[HSE06@PBE] MgIn2Se4, sheet: conduction band minimum below the vacuum level = 4.19 eV